With r2SCAN+rVV10, we obtain for hexagonal CrAsO3 (space group P6_322) a heat of formation of -1.90 eV per atom.